Simulation summary

Formula & Space group & System & Theory & Remark & Result \\
\hline
maslovite (BiPtTe) & - & - & r2SCAN+rVV10 & - & DOS within ~0.4 eV of E$_{F}$ 0.435 states/eV per atom \\
AlGaNAs & #156 & - & PBEsol & - & DOS within ~0.4 eV of E$_{F}$ 0.122 states/eV per atom \\
TiMoS4 & R3m & As substituting for S (site 2 of 4), 1 in 16 & rev-vdW-DF2 & - & DOS within ~0.4 eV of E$_{F}$ 0.336 states/eV per atom \\
CoFeMo$_{4}$B$_{4}$ & #83 & Ga incorporated on the B sublattice, 12.5% Ga & PBE & - & DOS within ~0.4 eV of E$_{F}$ 0.655 states/eV per atom; spin polarization near the Fermi level -11.32 %; total magnetization of the cell 4.17 μB; maximum site-projected spin moment 1.937 μB \\
rock-salt ScN & - & neutral N self-interstitial, 32-atom cell & PBE & doubtful & DOS within ~0.4 eV of E$_{F}$ 0.140 states/eV per atom \\
Ti$_{2}$Zr$_{3}$Si$_{3}$ & #193 & - & PBEsol & - & DOS within ~0.4 eV of E$_{F}$ 0.585 states/eV per atom \\
NbTa$_{3}$ & #225 & - & r2SCAN & - & DOS within ~0.4 eV of E$_{F}$ 1.284 states/eV per atom; mixing enthalpy (reference states: Nb and Ta, both in space group Im-3m) 5.675 meV atom⁻¹ \\
Hf$_{4}$CN$_{3}$ & #221 & B incorporated on the C sublattice, 1 in 4 & PBEsol & - & DOS within ~0.4 eV of E$_{F}$ 0.262 states/eV per atom \\
TaWS4 & - & neutral W-on-Ta antisite in a sheet, 36-atom cell & LDA & - & DOS within ~0.4 eV of E$_{F}$ 0.363 states/eV per atom \\
Cu$_{3}$Co$_{3}$Fe$_{2}$ & #99 & Zn incorporated on the Cu sublattice (next to 4 Co, 4 Cu and 4 Fe), 8.33% Zn & PBEsol & - & DOS within ~0.4 eV of E$_{F}$ 0.866 states/eV per atom; spin polarization near the Fermi level -45.89 %; total magnetization of the cell 38.3 μB; maximum site-projected spin moment 2.594 μB \\
Ti$_{2}$ZrHf$_{3}$N$_{6}$ & #2 & - & PBEsol & - & DOS within ~0.4 eV of E$_{F}$ 0.363 states/eV per atom \\
Li2Fe2CS & P4mm & As substituting for C, 1 in 4 & PBEsol & doubtful & DOS within ~0.4 eV of E$_{F}$ 0.431 states/eV per atom \\
TiNbRu4Al2 & P4/mmm & neutral Nb vacancy, 32-atom cell & r2SCAN & - & DOS within ~0.4 eV of E$_{F}$ 0.672 states/eV per atom \\
Ta$_{3}$BaO$_{6}$ & #8 & - & PBE & - & DOS within ~0.4 eV of E$_{F}$ 0.329 states/eV per atom \\
CoMnCaP$_{2}$ & #119 & neutral Mn-site vacancy, 25-atom cell & PBE & - & DOS within ~0.4 eV of E$_{F}$ 0.557 states/eV per atom \\
Sn$_{3}$Ag$_{12}$Sb & #25 & neutral Ag-site vacancy (site 5 of 8), 32-atom cell & PBEsol & - & DOS within ~0.4 eV of E$_{F}$ 0.282 states/eV per atom \\